Compound & Symmetry & System & Functional & Remark & Result \\
\hline
Bi$_{2}$ScSe$_{2}$S$_{2}$Cl & Cm & - & PBEsol & - & mean nearest-neighbour (NN) distance of sulfur for a coordination number of 3 2.633 angstrom; mean nearest-neighbour (NN) distance of selenium for a coordination number of 3 2.744 angstrom \\
MnNi6Sb & P-6m2 & Pd substituting for Ni (site 2 of 2), 1 in 18 & PBEsol & not the ground state & near-Fermi-level density of states (DOS, window half-width ≈ 0.4 eV) 1.098 states/eV per atom; spin polarization around the Fermi energy 6.04 %; total spin magnetic moment of the cell 13.73 Bohr magnetons; maximum spin magnetic moment on a single atom 3.429 Bohr magnetons \\
Sn$_{2}$RhNiLa & P4/nmm & (100) surface plane, thickness t = 4.4 Å & PBEsol & doubtful & near-Fermi-level density of states (DOS, window half-width ≈ 0.2 eV) 0.699 states/eV per atom \\
Mo$_{5}$Ta$_{3}$ & P4/mmm & neutral Ta-on-Mo antisite ($\mathrm{Ta_{Mo}}$) (next to 8 Mo), 32-atom simulation cell & PBEsol & - & near-Fermi-level density of states (DOS, window half-width ≈ 0.4 eV) 0.590 states/eV per atom \\
ordered In$_{0.8}$Ga$_{0.2}$Te$_{0.6}$Se$_{0.4}$ & R$\bar{3}$m & (11$\bar{2}$0) surface plane, thickness t = 8.4 Å & PET-OMat-S (machine-learned potential) & - & surface energy σ 0.1 J/m2 \\
Zn$_{2}$BaB$_{2}$O$_{6}$ & P$\bar{1}$ & Al-on-Zn substitution ($\mathrm{Al_{Zn}}$), 1-in-6 replacement & r2SCAN & - & total spin magnetic moment of the cell 1 Bohr magnetons; maximum spin magnetic moment on a single atom 0.101 Bohr magnetons \\
Nb$_{5}$Ta$_{2}$ & I4/mmm & neutral Nb monovacancy ($\mathrm{V_{Nb}}$) (site 3 of 3), 35-atom simulation cell & HSE06 & - & near-Fermi-level density of states (DOS, window half-width ≈ 0.4 eV) 1.129 states/eV per atom \\
Ag$_{2}$BaGeS$_{4}$ & I$\bar{4}$2m & - & PBEsol & - & enthalpy of formation -0.8 eV per atom \\
Sn$_{5}$Ag & Fmmm & Cd-on-Ag substitution ($\mathrm{Cd_{Ag}}$), 1-in-4 replacement & PBEsol & - & near-Fermi-level density of states (DOS, window half-width ≈ 0.4 eV) 0.470 states/eV per atom \\
AlGa$_{3}$Sc$_{2}$N$_{6}$ & C2/m & (100) surface plane, thickness t = 4.5 Å & PBEsol & - & surface energy σ 2.4 J/m2 \\
NiPt$_{2}$Fe & I$\bar{4}$m2 & - & PET-OMat-S (machine-learned potential) & - & enthalpy of formation -0.2 eV per atom \\
RuTiSr$_{3}$O$_{7}$ & I4mm & neutral O monovacancy ($\mathrm{V_{O}}$) (next to 2 Ru), relative to the pure elements, supercell of 48 atoms & SevenNet-0 (machine-learned potential) & - & E$_{f}$ 3.3 eV \\